## C₁₀Mo₄Sc₄TaTi (No. 164)
DFT (r2SCAN) results
B_0: 257 GPa

## C₅Sc₄Ti₂ (No. 12)
DFT (r2SCAN) results
B_0: 146 GPa

## Ga₂Ge₂S₇ (No. 36)
DFT (r2SCAN) results
B_0: 29 GPa

## As₅Br₄Ga₅H₅I (No. 31)
r²SCAN+rVV10 results
B_0: 19 GPa

## AlCo₂Ge₂ (No. 156)
DFT (LDA) results
B_0: 177 GPa

## O₇Y₂Zr₂ (No. 40)
DFT (r2SCAN) results
B_0: 164 GPa

## Cu₃RbSe₂ (No. 12)
r²SCAN+rVV10 results
B_0: 46 GPa

## SmY2Ta3O12 (P2/c)
DFT (r2SCAN) results
B_0: 159 GPa

## Cl₅CsI₂ (No. 2)
r²SCAN+rVV10 results
B_0: 13 GPa

## C₄Ta₃Ti (No. 221)
DFT (r2SCAN) results
B_0: 323 GPa

## AlO₃Tl (No. 194)
DFT (r2SCAN) results
B_0: 187 GPa

## Cd2Te3O8 (C2/c)
DFT (r2SCAN) results
B_0: 35 GPa